Simulation summary

- gaseous ZnMe(CF3), name: methyl(trifluoromethyl)zinc: binary-encounter-Bethe (BEB) theory on Hartree-Fock orbitals with an ωB97M-V threshold (remark: not checked against measurements) total electron-impact ionization cross section Q_ion(100 eV) 9.61 Å², total electron-impact ionization cross section Q_ion(200 eV) 8.69 Å², total electron-impact ionization cross section Q_ion(500 eV) 5.81 Å², total electron-impact ionization cross section Q_ion(1000 eV) 3.76 Å²
- gaseous AuCl(N2), name: chloro(dinitrogen)gold: binary-encounter-Bethe (BEB) theory on Hartree-Fock orbitals with an ωB97M-V threshold (remark: not checked against measurements; Hartree-Fock's electronic state may differ from DFT's) total electron-impact ionization cross section Q_ion(100 eV) 11.3 Å², total electron-impact ionization cross section Q_ion(200 eV) 9.25 Å², total electron-impact ionization cross section Q_ion(500 eV) 5.60 Å², total electron-impact ionization cross section Q_ion(1000 eV) 3.44 Å²
- gaseous CrOCl3, name: trichlorooxochromium: binary-encounter-Bethe (BEB) theory on Hartree-Fock orbitals with an ωB97M-V threshold (remark: not checked against measurements; its ionization threshold is unsure; Hartree-Fock's electronic state may differ from DFT's) total electron-impact ionization cross section Q_ion(100 eV) 12.2 Å², total electron-impact ionization cross section Q_ion(200 eV) 9.91 Å², total electron-impact ionization cross section Q_ion(500 eV) 5.96 Å², total electron-impact ionization cross section Q_ion(1000 eV) 3.65 Å²
- gaseous PbCl3, name: lead trichloride: binary-encounter-Bethe (BEB) theory on Hartree-Fock orbitals with an ωB97M-V threshold (remark: not checked against measurements; too low, as an outer core shell is left out) total electron-impact ionization cross section Q_ion(100 eV) 12.0 Å², total electron-impact ionization cross section Q_ion(200 eV) 9.16 Å², total electron-impact ionization cross section Q_ion(500 eV) 5.19 Å², total electron-impact ionization cross section Q_ion(1000 eV) 3.09 Å²